## rhombohedral Mg15CoO16 in R-3m, temperature: 300
r2SCAN+U results
remark: without scattering by spins
average lattice thermal conductivity of the isotopically pure crystal at 300 K (BTE, r2SCAN+U): 29.46 W/m·K

## Ti3N in R-3c, spin-orbit: if heavy
phonons alone in r2SCAN, at 300 K results
phonon-limited electrical resistivity at 300 K (r2SCAN, including any spin-orbit correction): 80.97 μΩ cm
r2SCAN electron mean free path at 300 K, including any spin-orbit correction: 2.0 nm

## monoclinic Be3H2F4 in C2
r2SCAN+rVV10 results
net magnetic moment μ: 0.0 μ_B/atom

## Li3Ag2F4 in P-3m1
r²SCAN results
shear modulus: 34 GPa
modulus of elasticity: 90 GPa